At the HSE06 on r2SCAN geometries level, an O atom (bonded to 4 In at 2.07 to 2.36 Å) in a-InGaO (In:Ga = 3:1) (pristine, quenched model 8) (remark: such values missed their lab check; a learned potential made the glass) shows an oxygen-17 quadrupolar coupling C_Q of -1.65 MHz. According to HSE06 on r2SCAN geometries, an O atom (bonded to 1 In and 2 Ga; 3.47 Å from the defect) at interstitial H (charge -1; as a hydroxyl; nearest metals Ga at 2.4 Å, In at 2.5 Å, In at 2.6 Å, Ga at 2.6 Å and Ga at 2.8 Å) in a-InGaO (In:Ga = 1:1) (remark: such values missed their lab check; a learned potential made the glass; it may ionize in a larger cell; metals trap two of the electrons, and in HSE06 such forms are almost never as stable as charge +1; includes a lasting rearrangement of the glass) has an oxygen-17 quadrupolar coupling C_Q of 5.13 MHz. According to HSE06 on r2SCAN geometries, an O atom (bonded to 1 In and 2 Ga; 3.80 Å from the defect) at an O vacancy (charge 0; the missing O was bonded to 2 In and 1 Ga; nearest metals Ga at 1.6 Å, In at 1.7 Å, In at 2.7 Å, In at 2.9 Å and Ga at 3.4 Å) in a-InGaO (In:Ga = 1:2) (remark: such values missed their lab check; a learned potential made the glass) has an oxygen-17 quadrupolar coupling C_Q of 5.12 MHz. According to HSE06 on r2SCAN geometries, an O atom (bonded to 4 In at 2.08 to 2.44 Å) in a-InZnO (In:Zn = 1:1) (pristine, quenched model 7) (remark: such values missed their lab check; a learned potential made the glass) has an oxygen-17 quadrupolar coupling C_Q of -2.26 MHz. At the r2SCAN level, an O atom (bonded to 1 In and 2 Ga; 2.87 Å from the defect) at an O vacancy (charge +2; the missing O was bonded to 3 Ga; nearest metals Ga at 2.1 Å, Ga at 2.3 Å, Ga at 2.7 Å, Ga at 2.7 Å and Ga at 3.8 Å) in a-InGaO (In:Ga = 1:5) (remark: such values missed their lab check; a learned potential made the glass; the sign means little, as η is near 1) shows an oxygen-17 quadrupolar coupling C_Q of 5.42 MHz and an electric field gradient asymmetry parameter of 0.98. According to r2SCAN, an O atom (bonded to 1 In, 1 Ga and 1 Zn; 3.23 Å from the defect) at interstitial H (charge -1; as a hydroxyl; nearest metals In at 2.4 Å, Ga at 2.5 Å, In at 2.8 Å, In at 2.8 Å and In at 3.2 Å) in amorphous phase of In-Ga-Zn-O with 2:1:1 cation stoichiometry (remark: such values missed their lab check; a learned potential made the glass; it may ionize in a larger cell; metals trap two of the electrons, and in HSE06 such forms are almost never as stable as charge +1; includes a lasting rearrangement of the glass) has an oxygen-17 quadrupolar coupling C_Q of -5.27 MHz and an electric field gradient asymmetry parameter of 0.83. According to HSE06 on r2SCAN geometries, an O atom (bonded to 2 In and 2 Zn; 2.98 Å from the defect) at interstitial H (charge +1; as a hydroxyl; nearest metals Zn at 2.3 Å, Zn at 2.4 Å, In at 2.6 Å, In at 2.8 Å and In at 2.9 Å) in a-InZnO (In:Zn = 1:3) (remark: such values missed their lab check; a learned potential made the glass) has an oxygen-17 quadrupolar coupling C_Q of -2.34 MHz. According to r2SCAN, an O atom (bonded to 2 Ga and 2 Zn; 3.38 Å from the defect) at an O vacancy holding two H (charge +2; as one H on metal and a hydroxyl; the missing O was bonded to 2 Ga and 1 Zn; nearest metals Ga at 1.5 Å, Zn at 2.4 Å, Ga at 2.5 Å, Zn at 3.1 Å and Zn at 3.3 Å) in a-GaZnO (Ga:Zn = 1:1) (remark: such values missed their lab check; a learned potential made the glass; the sign means little, as η is near 1) has an oxygen-17 quadrupolar coupling C_Q of -1.93 MHz and an electric field gradient asymmetry parameter of 0.98.